Simulation summary

CrZn4, (110) film, about 13 Å thick ({210} on the underlying cubic axes), with Cu for the outermost Zn
functional: HSE06
remark: doubtful: the result may have an error that comes from the set-up or the analysis
maximum local spin moment: 3.900 μ_B

NiO4Rb4 (C2/m, No. 12), (010)-oriented surface, film 6.3 angstroms in thickness
functional: r2SCAN+rVV10
maximum local spin moment: 1.080 μ_B

Ag2Cr3S8Ta (P2/m, No. 10)
functional: PBEsol+U
remark: not the ground state
maximum local spin moment: 3.231 μ_B

Sr2GdO4 (Pbam), (100) surface, 9.2 Å film
functional: HISS
maximum local spin moment: 6.865 μ_B

CoF4Mg (Cmmm, No. 65), point defect O_F (next to 1 Co and 2 Mg), 12.5% O-doped, +1% (001) epitaxial strain ({001} in tetragonal indexing)
functional: HISS
remark: doubtful: the result may have an error that comes from the set-up or the analysis
maximum local spin moment: 2.894 μ_B

Br6InSnV (P312, No. 149)
functional: r2SCAN+D3(BJ)-ATM
maximum local spin moment: 2.296 μ_B

GdFeO3-type bismuth manganite, (001)-oriented surface, film 5.4 angstroms in thickness
functional: HSE06
maximum local spin moment: 3.407 μ_B

CrZrCN (R3m)
functional: HSE12s
remark: not the ground state
maximum local spin moment: 2.656 μ_B

FHoS (P4/nmm, No. 129), (100)-oriented surface, film 7.5 angstroms in thickness
functional: r2SCAN
remark: doubtful: the cell isn't fully relaxed
maximum local spin moment: 3.913 μ_B

spinel Mg2O4V, point defect Au_V, 1 of 4 replaced
functional: HSE06
maximum local spin moment: 0.688 μ_B

gamma-manganese dioxide (C2/m, No. 12), (001)-oriented surface, film 10.5 angstroms in thickness
functional: HSE06
remark: not the ground state
maximum local spin moment: 2.772 μ_B

MnBiS2Br (C2/m), (100) surface, 6.2 Å film
functional: PBEsol
remark: not the ground state
maximum local spin moment: 4.111 μ_B